Relaxed structures from a DFT study of interstitial C near the interface of amorphous Al2O3 on amorphous InGaZn4O7

They can include metastable forms and reference structures, such as a clean host or a free molecule. Learned potentials proposed many of the starting structures, and made any amorphous part.

A periodic cell (Al52CGa11In11O155Zn44), relaxed in r2SCAN:
274
Lattice="11 0 0 0 11 0 0 0 25.5228" pbc="T T T"
O 5.512 3.966 0.143
Zn 3.552 4.334 0.162
O 8.583 7.694 0.179
Al 10.597 4.552 0.345
Zn 0.568 1.236 0.363
Zn 5.089 8.597 0.37
Ga 6.652 0.445 0.51
Zn 2.137 7.012 0.478
O 7.032 9.675 0.529
Zn 10.483 7.825 0.615
In 7.498 5.689 0.792
O 3.22 8.858 0.778
O 2.941 5.585 1.414
O 5.962 7.131 1.353
Zn 8.598 2.227 1.486
O 3.929 1.846 1.615
O 10.384 1.482 1.869
O 6.832 1.296 2.114
O 7.711 3.882 2.113
O 10.794 4.449 2.131
O 0.875 7.551 2.113
In 7.732 8.395 2.132
In 5.667 3.13 2.343
Zn 4.434 6.482 2.402
Zn 1.32 5.608 2.634
O 8.552 6.499 2.553
O 1.688 10.726 2.627
Zn 2.383 8.926 2.678
Zn 10.764 10.825 2.88
Ga 3.034 0.949 3.01
O 9.542 9.29 2.971
Zn 0.301 2.736 3.187
O 4.844 4.841 3.33
Zn 10.546 7.69 3.628
O 3.782 7.891 3.611
O 6.94 9.549 3.643
In 8.924 4.761 3.675
O 2.151 2.418 3.763
O 4.366 10.946 3.776
Zn 6.305 0.558 3.854
O 5.441 2.443 4.423
O 1.935 5.454 4.479
Zn 5.239 8.946 4.46
Ga 8.64 9.982 4.62
O 10.176 3.307 4.727
In 3.39 3.815 4.741
O 10.292 0.122 4.815
Zn 5.734 5.744 4.835
O 0.963 8.419 4.873
O 9.948 6.308 5.018
Zn 2.609 7.276 5.1
O 7.672 0.421 5.343
O 7.553 5.003 5.304
Zn 0.927 10.316 5.507
Zn 4.329 0.618 5.639
O 6.356 7.393 5.56
In 0.356 4.787 5.792
O 8.927 8.638 5.847
Zn 9.444 1.597 5.894
Ga 8.133 6.851 5.915
O 4.678 4.658 6.113
O 2.488 0.278 6.174
In 6.464 3.241 6.204
O 5.033 9.792 6.213
In 10.765 7.931 6.647
O 1.91 3.582 6.663
O 3.319 7.727 6.833
Zn 6.647 10.817 6.916
Zn 1.568 1.673 7.047
O 5.428 1.469 7.056
O 8.218 2.45 7.163
Zn 5.416 8.154 7.236
Zn 3.004 9.637 7.336
O 0.818 9.529 7.449
O 0.623 6.169 7.456
O 10.746 1.484 7.591
O 8.746 6.855 7.742
Zn 4.711 5.134 7.982
Zn 2.391 6.825 8.226
O 6.267 4.036 8.252
O 6.776 9.613 8.424
Zn 9.729 2.878 8.525
Ga 2.011 3.867 8.523
Zn 4.266 1.218 8.574
O 5.623 6.769 8.553
Zn 0.074 10.853 8.649
Zn 7.028 2.337 8.795
O 2.616 2.164 8.948
Zn 7.322 5.627 8.851
Zn 10.265 5.72 8.92
O 3.899 10.333 8.94
In 8.383 8.507 9.128
O 3.152 5.146 9.158
O 0.43 4.014 9.424
O 8.819 4.479 9.366
O 9.552 10.141 9.727
O 2.402 7.752 9.865
O 5.711 1.415 9.952
O 8.603 2.053 10.095
Zn 5.727 10.245 10.064
O 10.443 7.16 10.227
O 1.184 10.991 10.275
O 7.545 7.104 10.443
Zn 5.548 7.315 10.396
In 2.87 9.646 10.675
Ga 8.586 0.38 10.831
In 2.155 1.734 10.989
Ga 1.083 7.293 11.015
Ga 8.452 3.707 11.105
Zn 3.506 5.148 11.161
O 4.779 8.87 11.258
Ga 5.441 2.501 11.387
O 6.632 3.929 11.377
Zn 0.409 4.426 11.355
Zn 10.822 10.015 11.421
O 7.194 10.374 11.36
O 3.756 3.248 11.664
Zn 9.008 6.96 11.711
O 3.481 0.354 11.828
O 9.623 4.984 11.866
O 1.711 5.804 12.044
O 4.946 6.165 11.955
O 1.193 8.807 12.055
O 9.776 0.413 12.237
O 0.735 2.696 12.17
O 9.398 8.602 12.72
Zn 6.492 5.347 12.761
O 8.471 2.679 12.889
Zn 4.728 7.869 12.962
Zn 7.754 9.574 13.01
O 5.655 1.634 13.124
Ga 10.192 2.005 13.12
Al 4.126 0.585 13.419
O 7.995 6.218 13.68
Zn 0.036 8.572 13.704
Zn 9.693 5.338 13.817
Zn 4.247 3.363 13.91
Al 2.012 6.105 13.898
O 3.025 7.545 13.909
Ga 7.091 2.474 14.072
Zn 1.574 2.745 14.141
O 6.296 8.29 14.139
O 3.207 1.725 14.307
O 6.135 4.104 14.332
O 2.681 4.508 14.31
O 4.218 10.019 14.306
O 0.211 1.325 14.443
O 10.556 3.77 14.372
O 0.31 6.677 14.351
O 7.184 10.599 14.6
O 1.251 9.686 14.791
Al 2.856 8.969 14.919
Al 7.546 7.324 14.99
Al 5.75 9.746 15.236
Al 0.389 0.043 15.529
O 7.779 1.901 15.717
Al 8.125 0.196 15.912
O 8.955 7.878 15.909
O 9.724 10.475 15.89
Al 10.728 3.779 16.088
Al 5.855 4.749 16.06
O 4.357 5.705 16.121
O 4.538 3.273 16.157
Al 2.961 4.433 16.222
Al 0.275 6.686 16.186
O 1.467 3.286 16.303
O 1.893 6.033 16.27
O 6.899 6.356 16.33
O 5.273 0.165 16.538
O 10.043 5.43 16.527
O 3.19 8.532 16.581
O 6.256 8.892 16.71
Al 9.761 9.027 16.894
Al 4.768 1.783 17.042
O 7.352 4.146 16.987
O 0.365 8.291 17.012
O 0.908 0.531 17.07
O 9.841 2.84 17.218
Al 8.431 5.491 17.417
Al 7.927 2.527 17.458
Al 3.4 6.482 17.451
Al 1.576 2.019 17.552
O 7.718 0.007 17.662
Al 6.384 7.503 17.831
Al 1.942 8.788 17.782
Al 6.051 10.269 17.943
O 3.255 1.57 17.975
O 6.128 2.285 18.138
O 3.062 4.674 18.093
O 4.943 6.679 18.47
O 9.526 9.506 18.59
O 7.716 6.611 18.685
O 2.357 7.314 18.655
O 2.212 10.111 18.895
O 8.709 1.914 19.045
O 1.036 2.961 18.971
O 9.091 4.575 19.03
Al 10.124 3.052 19.058
O 6.09 8.874 19.108
Al 8.891 0.163 19.165
O 5.083 0.134 19.345
Al 3.335 0.403 19.314
C 10.671 6.295 19.376
Al 5.716 2.983 19.663
Al 2.551 4.004 19.658
O 6.317 4.617 19.996
O 0.499 5.537 20.027
Al 5.105 5.918 20.029
Al 10.082 8.609 19.951
Al 7.955 5.448 20.062
O 3.97 2.949 20.168
O 10.659 0.285 20.28
O 9.794 6.876 20.27
O 0.779 8.56 20.291
Al 2.162 7.246 20.378
O 3.469 5.618 20.543
Al 1.183 10.279 20.475
O 7.791 10.86 20.525
Al 5.138 8.623 20.563
Al 6.145 0.295 20.846
O 2.482 0.442 20.896
O 10.35 3.041 20.907
O 3.424 8.359 21.03
O 6.003 2.021 21.131
O 5.864 7.085 21.156
O 9.237 9.016 21.402
O 1.971 3.991 21.492
Al 0.265 4.409 21.46
Al 10.72 1.48 21.675
O 5.379 9.942 21.665
O 8.36 5.654 21.792
Al 4.415 2.489 21.867
O 1.824 6.697 22.075
Al 9.075 7.35 22.125
Al 8.435 10.461 22.188
Al 3.161 5.274 22.381
O 0.841 10.223 22.488
O 9.259 1.091 22.551
Al 2.333 0.355 22.735
O 4.607 4.013 22.748
O 4.019 1.091 22.837
O 1.115 1.807 22.835
Al 3.058 8.002 22.818
O 6.883 0.265 23.003
O 10.551 4.928 22.967
Al 6.01 7.125 23.043
O 7.672 7.835 23.041
O 4.231 6.677 23.143
O 10.48 7.577 23.192
O 7.448 3.331 23.311
Al 8.562 4.801 23.393
Al 5.115 10.473 23.394
O 3.286 9.757 23.457
Al 7.914 1.644 23.556
Al 0.761 6.339 23.633
Al 10.704 9.322 23.586
O 9.018 9.865 23.823
Al 1.565 3.216 23.91
O 2.104 4.951 23.859
Al 5.935 4.141 23.958
O 6.752 5.695 23.951
O 5.751 8.759 24.058
O 1.955 7.798 24.236
Al 7.747 8.812 24.558
O 3.057 2.769 24.733
Al 2.162 9.529 25.016
O 5.055 0.325 25.076
O 2.16 0.363 25.118
O 8.974 4.705 25.146
O 0.353 3.098 25.189
O 0.348 9.472 25.242
O 7.997 1.465 25.277
O 0.304 6.105 25.394
Al 3.641 1.322 25.481

A periodic cell (Al52CGa11In11O155Zn44, charge +2), relaxed in r2SCAN:
274
Lattice="11 0 0 0 11 0 0 0 25.5228" pbc="T T T"
Al 3.636 1.34 -0.001
Zn 3.522 4.391 0.076
O 5.498 3.981 0.167
O 8.575 7.707 0.179
Al 10.62 4.565 0.344
Zn 0.565 1.284 0.35
Zn 5.089 8.614 0.361
Ga 6.659 0.467 0.503
Zn 2.148 7.028 0.468
O 7.03 9.696 0.529
Zn 10.489 7.844 0.585
In 7.521 5.737 0.762
O 3.22 8.856 0.797
O 2.946 5.599 1.408
O 5.975 7.148 1.368
Zn 8.599 2.261 1.465
O 3.933 1.869 1.657
O 10.395 1.522 1.886
O 6.837 1.327 2.111
O 7.731 3.919 2.118
O 10.808 4.462 2.14
O 0.868 7.566 2.129
In 7.734 8.422 2.113
In 5.673 3.164 2.306
Zn 4.432 6.501 2.382
Zn 1.328 5.642 2.617
O 8.587 6.54 2.566
Zn 2.377 8.925 2.675
O 1.683 10.72 2.777
O 9.536 9.323 2.947
Zn 10.751 10.846 2.862
Ga 3.037 0.961 3.033
Zn 0.313 2.76 3.192
O 4.846 4.866 3.32
Zn 10.508 7.705 3.623
O 3.78 7.892 3.619
O 6.926 9.564 3.623
In 8.935 4.793 3.674
O 2.156 2.438 3.787
O 4.367 10.975 3.814
Zn 6.279 0.598 3.855
O 5.462 2.498 4.391
O 1.952 5.452 4.461
Zn 5.258 8.927 4.46
Ga 8.614 9.996 4.589
O 10.196 3.341 4.732
In 3.416 3.824 4.707
O 10.266 0.137 4.81
Zn 5.729 5.737 4.835
O 0.926 8.387 4.895
O 9.972 6.274 5.023
Zn 2.599 7.295 5.098
O 7.65 0.423 5.338
O 7.557 5.014 5.302
Zn 0.892 10.289 5.476
O 6.333 7.379 5.567
Zn 4.281 0.523 5.692
O 8.928 8.601 5.742
In 0.384 4.802 5.768
Zn 9.428 1.568 5.921
Ga 8.105 6.855 5.92
O 4.655 4.655 6.109
O 2.435 0.235 6.198
In 6.445 3.228 6.199
O 5.057 9.759 6.206
O 1.867 3.577 6.662
In 10.715 7.897 6.66
O 3.274 7.729 6.845
Zn 6.638 10.81 6.917
O 5.388 1.457 7.027
Zn 1.558 1.657 7.064
O 8.201 2.449 7.15
Zn 5.38 8.163 7.263
O 0.602 6.136 7.446
O 0.744 9.508 7.446
Zn 2.878 9.6 7.408
O 10.728 1.484 7.589
O 8.785 6.922 7.726
Zn 4.702 5.124 7.99
O 6.261 4.034 8.227
Zn 2.369 6.799 8.238
O 6.77 9.609 8.423
Zn 9.726 2.863 8.548
Ga 1.998 3.851 8.528
O 5.623 6.76 8.543
Zn 4.261 1.196 8.582
Zn 0.059 10.854 8.662
Zn 7.025 2.352 8.806
O 2.593 2.137 8.905
Zn 7.309 5.62 8.877
O 3.871 10.312 8.929
Zn 10.265 5.717 8.964
O 3.137 5.137 9.142
In 8.362 8.521 9.189
O 8.81 4.474 9.341
O 0.418 4.007 9.422
O 9.543 10.149 9.718
O 5.711 1.404 9.939
O 2.366 7.751 9.854
O 8.591 2.05 10.086
Zn 5.714 10.239 10.075
O 10.44 7.168 10.236
O 1.18 10.983 10.267
O 7.541 7.071 10.435
Zn 5.533 7.291 10.399
In 2.861 9.628 10.695
Ga 8.581 0.383 10.84
In 2.158 1.718 10.982
Ga 1.079 7.287 11.047
Ga 8.445 3.699 11.111
Zn 3.478 5.135 11.205
O 4.777 8.854 11.248
O 6.62 3.929 11.347
O 7.211 10.328 11.333
Ga 5.422 2.502 11.376
Zn 0.42 4.419 11.379
Zn 10.814 10.012 11.44
O 3.723 3.22 11.565
Zn 8.999 6.952 11.736
O 3.499 0.342 11.809
O 9.622 4.973 11.847
O 4.942 6.153 11.947
O 1.708 5.797 12.058
O 1.204 8.817 12.059
O 9.777 0.425 12.23
O 0.739 2.684 12.157
O 9.417 8.62 12.689
Zn 6.483 5.331 12.763
O 8.467 2.67 12.866
Zn 4.735 7.857 12.97
Zn 7.76 9.567 13.017
O 5.651 1.644 13.108
Ga 10.197 2.012 13.13
Al 4.136 0.564 13.408
O 8.001 6.223 13.649
Zn 0.04 8.575 13.715
Zn 9.694 5.326 13.811
O 3.029 7.537 13.902
Zn 4.284 3.318 14.005
Al 2.019 6.093 13.991
Ga 7.103 2.463 14.068
Zn 1.59 2.727 14.137
O 6.316 8.288 14.129
O 3.214 1.695 14.298
O 6.159 4.098 14.338
O 2.705 4.471 14.292
O 0.28 6.67 14.322
O 4.232 10.001 14.298
O 0.232 1.306 14.426
O 10.535 3.744 14.364
O 7.189 10.609 14.587
O 1.264 9.675 14.808
Al 2.869 8.955 14.921
Al 7.562 7.315 14.985
Al 5.765 9.743 15.235
Al 0.398 0.04 15.536
O 7.793 1.904 15.709
Al 8.137 0.197 15.904
O 8.992 7.859 15.88
O 9.731 10.463 15.879
Al 10.723 3.76 16.084
Al 5.876 4.751 16.069
O 4.364 5.693 16.105
O 4.547 3.26 16.156
Al 2.963 4.426 16.221
O 1.889 6.039 16.162
Al 0.244 6.686 16.158
O 1.466 3.285 16.296
O 6.916 6.349 16.325
O 5.279 0.152 16.533
O 10.047 5.411 16.524
O 3.205 8.486 16.581
O 6.297 8.889 16.703
Al 9.763 9.019 16.889
Al 4.776 1.77 17.048
O 7.359 4.137 17.005
O 0.365 8.274 17.008
O 0.895 0.544 17.078
O 9.845 2.828 17.227
Al 8.446 5.475 17.431
Al 3.423 6.501 17.426
Al 7.931 2.51 17.466
Al 1.574 2.027 17.557
O 7.729 0.025 17.657
Al 6.401 7.5 17.833
Al 1.94 8.758 17.772
Al 6.069 10.264 17.937
O 3.255 1.573 17.969
O 6.13 2.278 18.141
O 3.043 4.694 18.071
O 4.958 6.669 18.459
O 2.356 7.289 18.644
O 9.516 9.494 18.585
O 7.733 6.611 18.686
O 2.211 10.091 18.866
O 1.047 2.975 18.98
O 9.112 4.579 19.046
O 8.709 1.919 19.063
Al 10.129 3.049 19.067
O 6.091 8.871 19.105
Al 8.902 0.165 19.17
O 5.082 0.127 19.327
Al 3.334 0.381 19.279
C 10.673 6.279 19.391
Al 5.734 2.994 19.663
Al 2.56 4.019 19.65
Al 10.072 8.588 19.943
O 6.332 4.627 20.004
O 0.517 5.538 20.047
Al 5.11 5.92 20.026
Al 7.971 5.455 20.076
O 3.986 2.981 20.167
O 10.654 0.283 20.266
O 9.792 6.858 20.29
O 0.774 8.548 20.273
Al 2.161 7.24 20.373
Al 1.174 10.269 20.435
O 3.467 5.619 20.543
O 7.788 10.855 20.525
Al 5.141 8.63 20.566
Al 6.138 0.298 20.816
O 2.473 0.438 20.853
O 10.366 3.035 20.919
O 3.42 8.368 21.03
O 6.011 2.021 21.128
O 5.86 7.088 21.162
O 9.248 9.015 21.405
O 1.987 3.985 21.545
Al 0.279 4.403 21.467
Al 10.725 1.466 21.673
O 5.379 9.957 21.665
O 8.363 5.652 21.82
Al 4.429 2.51 21.862
O 1.831 6.701 22.085
Al 9.074 7.354 22.135
Al 8.43 10.459 22.185
Al 3.177 5.289 22.389
O 9.261 1.089 22.549
O 0.849 10.216 22.468
Al 2.349 0.348 22.664
O 4.017 1.1 22.811
O 1.124 1.777 22.845
O 4.627 4.025 22.767
Al 3.057 8.023 22.817
O 6.887 0.266 23.035
O 10.577 4.915 22.987
Al 6.009 7.135 23.048
O 7.666 7.847 23.041
O 4.232 6.697 23.154
O 10.478 7.573 23.209
O 7.464 3.341 23.337
Al 8.608 4.785 23.396
Al 5.118 10.508 23.391
O 3.274 9.794 23.473
Al 7.924 1.645 23.555
Al 0.775 6.353 23.635
Al 10.709 9.328 23.57
O 9.024 9.869 23.823
Al 1.581 3.219 23.874
O 2.141 4.968 23.896
Al 5.952 4.152 23.978
O 6.749 5.718 24.005
O 5.747 8.779 24.063
O 1.959 7.821 24.241
Al 7.74 8.834 24.547
O 3.054 2.762 24.734
Al 2.161 9.554 25.031
O 5.053 0.36 25.088
O 0.37 3.117 25.178
O 8.992 4.712 25.162
O 0.344 9.482 25.239
O 2.162 0.361 25.28
O 8.02 1.476 25.284
O 0.319 6.122 25.406

A periodic cell (Al52CGa11In11O155Zn44, charge +2), relaxed in r2SCAN:
274
Lattice="11 0 0 0 11 0 0 0 25.5228" pbc="T T T"
Al 3.636 1.342 0.093
Zn 3.62 4.41 0.106
O 5.567 3.975 0.186
O 8.534 7.714 0.174
Zn 0.562 1.282 0.389
Al 10.643 4.59 0.385
Zn 2.165 7.041 0.432
Zn 10.482 7.864 0.413
Zn 5.063 8.628 0.407
Ga 6.637 0.482 0.53
O 6.949 9.697 0.591
In 7.507 5.767 0.708
O 3.176 8.862 0.773
O 2.966 5.622 1.395
O 5.978 7.174 1.422
Zn 8.597 2.279 1.481
O 3.962 1.872 1.735
O 10.386 1.538 1.917
O 6.851 1.341 2.14
O 7.743 3.953 2.111
O 0.848 7.589 2.065
In 7.723 8.424 2.143
O 10.817 4.496 2.174
In 5.697 3.178 2.332
Zn 4.435 6.512 2.4
Zn 1.346 5.685 2.601
O 8.649 6.572 2.565
Zn 2.332 8.918 2.65
O 1.664 10.711 2.927
Zn 10.718 10.867 2.886
O 9.514 9.345 2.975
Ga 3.036 0.956 3.086
Zn 0.318 2.784 3.207
O 4.841 4.869 3.333
Zn 10.475 7.678 3.537
O 3.763 7.911 3.606
In 8.937 4.813 3.667
O 6.925 9.561 3.667
O 2.151 2.444 3.813
O 4.389 10.965 3.823
Zn 6.303 0.589 3.86
O 5.458 2.493 4.418
O 1.943 5.46 4.451
Zn 5.22 8.962 4.453
Ga 8.621 9.992 4.626
O 10.192 3.36 4.74
In 3.411 3.84 4.712
O 10.27 0.137 4.84
Zn 5.726 5.752 4.842
O 0.919 8.38 4.827
O 9.955 6.302 5.039
Zn 2.593 7.297 5.078
O 7.552 5.015 5.291
O 7.652 0.427 5.359
Zn 0.967 10.3 5.373
O 6.346 7.39 5.566
Zn 4.322 0.586 5.684
In 0.375 4.821 5.767
O 8.913 8.627 5.825
Zn 9.434 1.572 5.926
Ga 8.116 6.854 5.929
O 4.657 4.662 6.112
O 2.467 0.281 6.155
In 6.46 3.243 6.197
O 5.009 9.767 6.223
In 10.751 7.927 6.603
O 1.863 3.598 6.663
O 3.285 7.707 6.818
Zn 6.63 10.796 6.912
Zn 1.556 1.672 7.025
O 5.419 1.466 7.054
O 8.217 2.47 7.15
Zn 5.395 8.146 7.243
Zn 2.953 9.617 7.33
O 0.591 6.161 7.439
O 0.814 9.515 7.388
O 10.741 1.496 7.587
O 8.751 6.865 7.742
Zn 4.7 5.123 7.989
O 6.261 4.032 8.228
Zn 2.371 6.803 8.214
O 6.76 9.582 8.398
Zn 9.735 2.872 8.538
Ga 1.998 3.853 8.528
O 5.62 6.755 8.539
Zn 4.257 1.207 8.581
Zn 0.094 10.838 8.595
Zn 7.021 2.346 8.791
O 2.592 2.141 8.908
Zn 7.317 5.607 8.863
Zn 10.254 5.723 8.948
O 3.872 10.319 8.911
O 3.138 5.136 9.142
In 8.345 8.485 9.154
O 0.422 4.019 9.426
O 8.816 4.459 9.355
O 9.562 10.109 9.641
O 2.359 7.731 9.841
O 5.719 1.387 9.935
Zn 5.69 10.217 10.037
O 8.604 2.031 10.071
O 1.173 10.982 10.235
O 10.426 7.152 10.254
O 7.538 7.053 10.434
Zn 5.538 7.28 10.39
Ga 8.574 0.335 10.729
In 2.85 9.616 10.651
In 2.152 1.711 10.978
Ga 1.08 7.252 11.032
Ga 8.453 3.673 11.106
Zn 3.484 5.124 11.19
O 4.757 8.842 11.219
O 6.63 3.886 11.342
Zn 10.821 9.974 11.348
O 7.221 10.279 11.251
Ga 5.429 2.466 11.381
Zn 0.412 4.391 11.384
O 3.732 3.205 11.571
Zn 8.985 6.938 11.741
O 3.482 0.32 11.788
O 9.617 4.944 11.857
O 4.946 6.142 11.942
O 1.19 8.802 12.02
O 0.675 2.625 12.141
O 1.706 5.771 12.05
O 9.713 0.308 12.18
Zn 6.479 5.293 12.738
O 9.372 8.557 12.78
O 8.489 2.644 12.895
Zn 4.726 7.865 12.938
Zn 7.811 9.671 12.977
O 5.632 1.607 13.12
Ga 10.164 1.869 13.064
Al 4.077 0.569 13.398
O 7.998 6.205 13.628
Zn 0.057 8.564 13.667
Zn 9.674 5.257 13.802
Zn 4.255 3.299 13.929
O 3.035 7.528 13.887
Al 2.023 6.073 13.982
O 6.332 8.407 14.024
Ga 7.112 2.406 14.097
O 3.125 1.713 14.229
Zn 1.488 2.739 14.15
O 6.156 4.053 14.286
O 2.707 4.453 14.266
O 0.278 6.677 14.304
O 4.212 10.033 14.325
O 0.116 1.258 14.447
O 10.636 3.814 14.462
O 7.255 10.701 14.569
O 1.258 9.635 14.779
Al 7.505 7.377 14.86
Al 2.872 8.938 14.921
Al 5.799 9.846 15.176
Al 0.35 10.958 15.519
O 7.852 1.938 15.763
O 9.698 10.334 15.914
Al 8.163 0.223 15.964
Al 5.864 4.747 15.992
O 4.602 3.246 16.121
O 4.324 5.654 16.082
O 1.882 5.991 16.128
O 6.727 6.408 16.114
Al 0.273 6.675 16.114
O 8.868 7.656 16.066
Al 10.794 3.801 16.186
Al 2.993 4.374 16.187
O 1.529 3.228 16.3
O 5.403 0.233 16.494
O 3.153 8.433 16.578
O 6.276 8.944 16.622
O 10.113 5.447 16.666
O 7.506 4.29 16.873
O 0.986 0.439 17.015
Al 8.327 5.878 17.041
O 0.304 8.22 17.024
Al 9.68 8.934 16.997
Al 4.944 1.83 17.075
O 9.973 2.75 17.263
Al 3.349 6.455 17.398
Al 1.743 1.898 17.453
Al 8.095 2.691 17.469
Al 6.242 7.56 17.724
O 7.766 10.96 17.701
Al 1.894 8.736 17.766
O 3.407 1.499 17.891
Al 6.093 10.297 17.916
O 3.024 4.653 18.047
O 6.29 2.425 18.124
O 4.872 6.679 18.399
O 7.629 6.729 18.45
O 2.232 7.217 18.611
O 9.538 9.478 18.672
O 2.294 10.058 18.843
O 1.325 2.668 18.996
O 5.947 8.89 19.021
O 8.776 1.924 19.074
Al 10.481 2.63 19.132
Al 8.907 0.153 19.205
O 9.001 4.874 19.239
O 5.189 0.219 19.322
Al 3.424 0.375 19.255
C 10.226 4.578 19.383
Al 2.676 3.894 19.611
Al 5.947 3.095 19.686
O 6.418 4.771 19.987
Al 5.108 5.948 19.964
O 10.697 0.312 20.146
O 4.173 3.014 20.127
O 10.982 5.355 20.129
Al 7.898 5.98 20.147
Al 10.01 8.665 20.143
Al 2.144 7.252 20.344
O 0.75 8.546 20.264
Al 1.204 10.288 20.334
O 3.493 5.671 20.505
O 9.027 7.32 20.453
Al 5.132 8.658 20.549
O 7.83 10.767 20.59
O 2.523 0.447 20.796
Al 6.199 0.331 20.851
O 10.569 2.757 21.009
O 3.402 8.396 20.989
O 6.174 2.077 21.133
O 5.937 7.118 21.078
O 2.105 3.97 21.418
Al 0.38 4.209 21.467
O 5.376 9.98 21.654
Al 10.851 1.215 21.835
Al 4.569 2.563 21.839
O 9.614 9.305 21.757
O 8.374 5.643 22.01
O 1.793 6.674 22.021
Al 9.01 7.359 22.218
Al 3.213 5.293 22.323
Al 8.395 10.486 22.321
O 0.789 10.473 22.386
Al 2.43 0.426 22.595
O 9.284 1.083 22.643
O 4.105 1.139 22.743
O 4.7 4.066 22.761
Al 3.042 8.049 22.767
O 1.261 1.828 22.942
O 6.857 0.328 23.039
O 10.712 4.744 23.004
O 4.225 6.75 23.037
O 7.596 8.034 22.978
Al 5.981 7.206 23.054
O 10.452 7.513 23.26
O 7.523 3.395 23.392
Al 8.874 4.647 23.357
Al 10.587 9.373 23.407
O 3.207 9.865 23.426
Al 5.107 10.554 23.39
Al 7.924 1.683 23.593
Al 0.811 6.33 23.598
O 2.204 4.959 23.844
Al 1.633 3.236 23.988
Al 6.014 4.246 23.989
O 8.943 9.937 24.001
O 5.674 8.831 24.087
O 6.567 5.892 24.152
O 1.984 7.814 24.188
Al 7.674 8.869 24.598
O 3.114 2.773 24.812
Al 2.129 9.58 24.991
O 5.036 0.387 25.098
O 9.041 4.742 25.149
O 0.327 9.498 25.076
O 7.991 1.496 25.317
O 0.414 3.133 25.271
O 2.171 0.354 25.439
O 0.369 6.109 25.381
